DFT results

AlInNi (space group F-43m)
functional: MS1
E_mix (ref. NiIn2 and NiAl2, both Fm-3m): 54.77 meV/atom